Calculated properties

amorphous In-Zn oxide (In:Zn = 1:3), O atom (bonded to 2 In and 1 Zn; to 2 In and 2 Zn without the defect; 2.53 Å from the defect) at an O vacancy (charge +2; the missing O was bonded to 2 In and 2 Zn; nearest metals In at 2.2 Å, Zn at 2.5 Å, Zn at 2.5 Å, In at 2.7 Å and In at 3.2 Å) by DFT-r2SCAN (remark: such values missed their lab check; a learned potential made the glass) → ¹⁷O quadrupole coupling C_Q (eQV_zz/h) 4.76 MHz, electric field gradient asymmetry parameter 0.30
In-Ga-Zn oxide (amorphous, 2:1:3 metal atomic ratio), Zn atom (bonded to 4 O; 3.52 Å from the defect) at an O vacancy (charge +2; the missing O was bonded to 1 In, 1 Ga and 2 Zn; nearest metals Zn at 2.1 Å, Zn at 2.2 Å, In at 2.4 Å, Ga at 2.5 Å and In at 3.0 Å) by LAK on r2SCAN geometries (remark: such values missed their lab check; a learned potential made the glass) → ⁶⁷Zn quadrupole coupling C_Q (eQV_zz/h) -5.2 MHz
the reaction SiCl3* → SiCl2* + Cl* on Co/Si-terminated CoSi(100) by harmonic transition-state theory on rev-vdW-DF2 (remark: this method missed its lab check on barriers) → 200 °C forward rate constant, log10(k/s⁻¹) 11.6, 300 °C forward rate constant, log10(k/s⁻¹) 11.9, 400 °C forward rate constant, log10(k/s⁻¹) 12.0, log₁₀(k_−1/s⁻¹), reverse step, per site with θ = 1 for each reacting adsorbate, T = 300 °C 12.2
pristine Cu(111), inhibitor layer of CF3COOH (bound by CF3COOH → C2O2F3* + ½ H2), supercell area of 1.48 nm² by rev-vdW-DF2//r2SCAN+rVV10 (remark: r2SCAN+rVV10 missed its lab check on layers' densities and losses) → θ$_{sat}$, until sites run out or further molecules gain over 0.5 eV less than the first 6.1 molecules per nm²
clean Si(001)-(2×1) surface, band of the symmetric Ge-H stretch of GeH3 bonded to Ge (one mode per cell) at the reacting site after the step GeH4(g) → GeH3* + H* (at neighbouring atoms of two dimers in one row (bare Ge and bare Ge)), simulation cell of 2.4 nm² by r2SCAN+rVV10 (remark: the product may have lower forms) → band position (harmonic approximation) 2129 cm-1, anharmonic frequency (Morse estimate) 2051 cm-1, ν̃_harm with H replaced by ²H 1509 cm-1
amorphous SiO$_{2}$ with 4.1 OH per 100 Å² of surface, reaction Ru(C6H6)(chd) → Ru(C6H6)* + chd (Ru(C6H6)(chd) = (benzene)(1,3-cyclohexadiene)ruthenium) at a full inhibitor layer of acetic acid (bound by AcOH + OH* → C2H3O2* + H2O; 3.4 per nm²), less one molecule per cell,, supercell area of 1.45 nm² by optB88-vdW//r2SCAN+rVV10 (remark: not checked against measurements; from a constrained structure, not a true saddle; one patch of a glass that a learned potential made; the constraint may raise the top; the slab has a lower form; the true top may be higher) → transition-state level, with the zero of energy at the separated reactants 1.99 eV, barrier height measured from the adsorbed state 2.91 eV, change in transition-state energy on inhibition, inhibited minus uninhibited, most favourable site on each surface 1.65 eV
hydroxylated m-HfO$_{2}$($\bar{1}$11) with 2.3 terminal and 2.3 bridging OH groups per nm², band of the bend of OH bonded to two Hf (the 2nd highest in wavenumber of 5 such; 2 modes per cell) at the reacting site after the step (O)2HfCl2* + H2O → (O)2HfCl(OH)* + HCl (earlier: HfCl4 binds at O-H and loses Cl as HCl, then the grafted group loses Cl as HCl to another O-H), simulation cell of 1.3 nm² by DFT-PBEsol (remark: not checked against measurements; the product may have lower forms) → infrared intensity I$_{⊥}$ (per cell, field perpendicular to the surface plane) 40 km/mol
TiN(111), with a full layer of O in the places of the next N, after adsorbing 9.7 F per nm², reaction F(g) → F(surface), cell area 0.93 nm² by RPBE//r2SCAN+rVV10 (remark: not checked against measurements; a rebuilt layer, which a real surface needn't reach) → average reaction energy from zero to this coverage -4.35 eV
gas-phase dissociative ionization e⁻ + AsHPh → AsH⁺ + Ph + 2 e⁻ by ωB97M-V//ωB97X-D3(BJ) (remark: not checked against measurements) → thermochemical reaction threshold ΔE(0 K) 12.53 eV
the aqueous conversion of [Zr(C3H2O4)(OH)3(H2O)]⁻ (distorted octahedral, singlet, ligand bound by 2 carboxyl O) to [Zr(C3H2O4)(OH)3(H2O)2]⁻ (octahedral, singlet, ligand bound by 1 carboxyl O), balanced by liquid water; ligand, in any protonation state: malonate by r2SCAN-D4/SMD//B3LYP-D4 with no outer waters (remark: not checked against measurements) → standard Gibbs free energy change at 25 °C 16.2 kJ/mol
vacancy-compensated ZrO$_{2}$:La (space group Pca21, 6.25 at.% La on a cation basis, 1.56% of O sites empty, dopants filling neighboring cation planes ⊥ c in turn), unstressed Zr$_{30}$La$_{2}$O$_{63}$ supercell, single-domain, long axis labelled 1, positive 3 along the polarization relative to the fluorite parent phase by DFT-r2SCAN (remark: not checked against measurements) → stiffness matrix element C44 77 GPa, stiffness matrix element C55 74 GPa, stiffness matrix element C66 105 GPa
amorphous Si$_{3}$N$_{4}$ terminated with 4.3 F atoms and 4.3 NH groups per nm², etch step (*N)SiF3 + H(g) → *N• + SiHF3(g) (H• breaking the last Si-N back bond, from the Si side; once the site has reacted with 2 HF), at a site with one Si that starts bonded to F at 1.57, F at 1.58, F at 1.58 and N at 1.67 Å, whose 1.67 Å bond breaks, 1.16 nm² cell by HSE06-D3(BJ)//r2SCAN+rVV10 (remark: one patch of a glass that a learned potential made; one site of one small amorphous model; the surface is metastable, as it has a lower form) → calculated band gap of the thin slab before the reaction step, including surface states 5.08 eV, highest occupied level of the slab relative to the vacuum level before reaction -6.86 eV, energy of the lowest unoccupied state of the initial slab, referenced to vacuum -1.79 eV